| formula | case | method | remark | core-level Si 2p3/2 binding-energy shift (relative to Si bonded to N and 3 C in gaseous SiMe3(NEt2)) [eV] |
|---|---|---|---|---|
| amorphous SiO2 with a surface OH density of 4.1 nm⁻² | Si atom (in C7H20NSi, which has no bond to the surface; bonded to 3 C and N) of reacted SiMe3(NEt2) (turned into C7H20NSi (with H from the slab, with no bond to the surface)), 0.69 nm⁻² coverage | PBEsol ΔSCF on r2SCAN+rVV10 geometries | not checked against measurements; one small patch, and a learned potential made the glass; the surface is metastable, as it has a lower form; other products may be lower | 0.99 |